{"formula": "diffusion of the Al self-interstitial along the Σ9 (221)[1-10] symmetric tilt grain boundary in CsCl-type RuAl", "xc": "DFT-PBEsol", "remark": "not checked against measurements; the defect's lowest form includes an antisite, and might come apart", "ΔE_seg (reference: same defect in bulk RuAl, negative = segregation favored) [eV]": -5.26}